First-principles data

Ba3CdNb2O9 in P-3m1 by r²SCAN => density 6.49 g/cm³, cohesive energy 6.01 eV/atom